Compound	System	Method	Remark	+1/0 transition energy with respect to the valence-band top of monoclinic ZrO2 [eV]	Energy of the monoclinic ZrO2 CBM above the (+1/0) defect transition level [eV]	(+1/0) charge transition level above the VBM of amorphous SiO2 [eV]	CTL (+1/0) depth below the a-SiO2 CBM [eV]	0/-1 transition energy with respect to the valence-band top of monoclinic ZrO2 [eV]	Energy of the monoclinic ZrO2 CBM above the (0/-1) defect transition level [eV]
an O vacancy near the interface of monoclinic ZrO2(001) on amorphous SiO2	1.5 Å into the monoclinic ZrO2 from interface 1, at a site bonded to 3 Zr	HSE	one site in one model; this method missed its lab check	4.01	1.20	4.55	2.92	4.90	0.31